Simulation summary

Crystal  System  Functional  Remark  Length of the new Ru-O bond in the product [Å]
amorphous WO3 surface bearing 4.1 OH groups per square nanometer, a model of the native oxide on W metal  reaction O-H* + Ru(EtCp)(dmpd) → O-Ru(EtCp)* + Hdmpd (Ru(EtCp)(dmpd) = (2,4-dimethylpentadienyl)(ethylcyclopentadienyl)ruthenium), lateral cell area: 1.46 nm²  r2SCAN+rVV10  one patch of a glass that a learned potential made  2.02
hydroxylated monoclinic ZrO2 (-111) surface with a bridging OH density of 4.5 nm⁻²  reaction O-H* + Ru(EtCp)(dmpd) → O-Ru(EtCp)* + Hdmpd (Ru(EtCp)(dmpd) = (2,4-dimethylpentadienyl)(ethylcyclopentadienyl)ruthenium), lateral cell area: 1.33 nm²  r2SCAN+rVV10  -  2.00
Si(100)(2×1) saturated with one OH/H pair per dimer (all OH on one side of the row)  reaction O-H* + RuCp2 → O-Ru(C5H5)* + CpH (RuCp2 = bis(cyclopentadienyl)ruthenium), lateral cell area: 1.18 nm²  r2SCAN+rVV10  -  1.88
hydroxylated monoclinic HfO2(-111), with 2.3 terminal OH and 2.3 bridging OH per nm²  reaction O-H* + Ru(EtCp)2 → O-Ru(EtCp)* + EtCpH (Ru(EtCp)2 = bis(ethylcyclopentadienyl)ruthenium), 1.31 nm² cell  r2SCAN+rVV10  -  1.86